crystal, symmetry, system, theory, computed energy separation between the highest filled and lowest empty states [eV]
Cu₂HgSiSe₄, "Pmn2₁, no. 31", "Te substituting for Hg, substituted fraction x = 1/4", r2SCAN, 0.000
InGa₃Al₂As₆, "P1, no. 1", "neutral missing Al atom, 36-atom simulation cell", HSE06, 0.000
Be4FeSi, F-43m, "Re substituting for Fe, 25% Re", MS2, 0.000
InGa6AsSb6, Cm, -, PBEsol+D3(BJ), 0.000